{"formula": "orthorhombic Ag2CdSiS4", "sg": "#31", "case": "In dopant on a Cd site (InCd)", "xc": "DD-RSH-CAM", "remark": "further charges may be stable", "(+1/−1) level relative to the valence band maximum [eV]": 2.25, "(+1/−1) level's depth below the conduction band minimum [eV]": 0.50}
{"formula": "K2NiF4-type Sr2FeO4", "case": "neutral missing Fe atom (VFe), Fe-rich", "xc": "r2SCAN+U", "formation enthalpy [eV]": 6.57}
{"formula": "hexagonal SiC", "sg": "#186", "case": "Cu hopping between interstitial positions, 4H, q=+1", "xc": "HSE06 hybrid DFT", "3D migration barrier [eV]": 1.65}
{"formula": "monoclinic ZrO2", "case": "Mg-Ga pair (MgZr–GaZr)", "xc": "r2SCAN meta-GGA", "remark": "the host may rearrange around Ga_Zr–Mg_Zr(-1)", "association energy for (Ga_Zr-Mg_Zr)^{-1} formed from Ga_Zr^{-1} + Mg_Zr^{0} (isolated defects minus complex) [eV]": 0.82}